DFT results

According to r²SCAN, the (102) surface of Li2Zn3GeP4 (space group P-42m) has a surface energy of 0.85 J/m². According to r²SCAN, TiZn2In (space group P4/mmm) has a shear modulus of 65 GPa and a Young's modulus of 161 GPa.